DFT results

r2SCAN meta-GGA gives TlCuZrS3 in No. 63 an α_e of 1.81, an E_b (electron polaron) of 50 meV, an effective mass of the electron polaron of 1.1 m_e, a Fröhlich polaron coupling constant for holes of 1.90, a polaronic binding energy of a hole of 51 meV and an effective mass of the hole polaron of 1.2 m_e.